Ir(111), with a quarter layer of O in fcc hollows (2×2), C atom (bonded to F, and to O and Ir of the surface) of intact adsorbed CF, coverage 0.98 per nm²
functional: PBEsol ΔSCF on r2SCAN+rVV10 geometries
remark: its lab check passed, but had no case like this; at best metastable, as a reacted form is lower; a bond of the surface opens
Fermi-referenced C 1s XPS binding energy calibrated to a single measured peak: 287.22 eV

Mo(110), with half a layer of O in threefold hollows (2×1), C atom (in C5MoO5; bonded to O and Mo, and to Mo of the surface) of reacted Mo(CO)6 (split into C5MoO5 (on Mo and O) and CO (on Mo)), coverage 0.89 per nm²
functional: RPBE ΔSCF on r2SCAN+rVV10 geometries
remark: its lab check passed, but had no case like this; other products may be lower
Fermi-referenced C 1s XPS binding energy calibrated to a single measured peak: 285.53 eV

α-cristobalite SiO2(101) with 4.9 single silanols per nm², C atom (in C12H14Hf; bonded to 3 H and C; one of 2 alike) of the adsorbed product of the step O-Hf(MeCp)2(OMe)* + H → O-Hf(MeCp)2* + MeOH (earlier: Hf(MeCp)2Me(OMe) binds at O-H and loses Me as CH4), coverage 0.61 per nm²
functional: PBEsol ΔSCF on r2SCAN+rVV10 geometries
remark: its lab check passed, but had no case like this; the product may have lower forms
C 1s BE (vs. E_vac of the adsorbate-free surface, one-point calibration to experiment): 290.15 eV

bare CoSi2(111), ending in a Si-Co-Si trilayer, C atom (in C4F5; bonded to 2 F and C, and to Si of the surface; one of 2 alike) of reacted hexafluorobutadiene (split into C4F5 (on Co and Si) and F (on Si)), coverage 0.91 per nm²
functional: RPBE ΔSCF on r2SCAN+rVV10 geometries
remark: its lab check passed, but had no case like this; other products may be lower
Fermi-referenced C 1s XPS binding energy calibrated to a single measured peak: 287.24 eV